Computed values

We ran r2SCAN+rVV10 on CF2 adsorbed on hydroxylated α-quartz SiO2(10-10) (7.6 vicinal SiOH nm⁻²) (molecularly adsorbed at 0.76 per nm²) (remark: at best metastable, as a reacted form is lower in r2SCAN+rVV10) and found that its shortest bond from adsorbate C to surface H is 1.77 Å and its largest change in C-F bond length on adsorption is -0.011 Å.